clean GaN(10-10), strained by −3.0% in its plane, reaction NH3(g) → NH2* + H* (dissociative adsorption; NH2 goes to the Ga atom and H to the N atom) at two bonded surface atoms (bare Ga and bare N), 1.24 nm² cell
functional: r2SCAN+rVV10
N-Ga internuclear distance across the new bond in the optimized product structure: 2.01 Å
H-N internuclear distance across the new bond in the optimized product structure: 1.02 Å